First-principles data

crystal	space group	measured	theory	E<sub>form</sub> [eV/atom]
langasite-type Sr<sub>3</sub>Fe<sub>3</sub>NbSi<sub>2</sub>O<sub>14</sub>	-	-	HSE	-2.66
CdAs<sub>2</sub>	Pna2<sub>1</sub>, orthorhombic	CdAs2 (I4122): formation enthalpy = -4.2 kcal/mol (298 K)	r2SCAN+rVV10	-0.11
NiRuGa<sub>2</sub>	P4/mmm, tetragonal	-	r²SCAN	-0.40
Ta<sub>2</sub>Ru<sub>3</sub>Sn<sub>2</sub>	R3m, rhombohedral	-	r²SCAN	-0.39
ZnIn2SnAs4	I-42m	-	r²SCAN	-0.32
Hf5Si3N	P63/mcm	-	r²SCAN	-1.11
YCuOSe	P4/nmm	-	PBE0	-2.18
Cu<sub>2</sub>MgSnTe<sub>4</sub>	I-42m, tetragonal	-	HSE06+D3	-0.36